Simulation summary

With r²SCAN+U, we obtain for CrAsO4 [Cmcm] a bulk modulus B of 116 GPa.